Simulation summary

CsKNb2O6 (R3m) was studied in r2SCAN meta-GGA (remark: doubtful: the cell and its end members may not have kept one structure), where its energy of mixing from KNbO3 and CsNbO3 in the R3m structure equals 27.03 meV/atom.